First-principles data

Task: estimate the DFT-r2SCAN result for amorphous InGaZnO4 with an O vacancy (Δμ = 0 relative to ½O2, EF = CBM, sample 1 with 168 atoms) (remark: a learned potential made the glass; not checked against measurements).
Answer: minimum formation energy among the sites for charge +2 1.87 eV and minimum formation energy among the sites for charge 0 2.58 eV